Calculated properties

PBEsol+SOC gives ZrAu (P4/mmm) (on the lattice of TiAu) a computed band gap of 0.00 eV.

r²SCAN+SOC predicts that Mg2Zn2SeTe3 (P-4m2) has a computed band gap of 1.96 eV.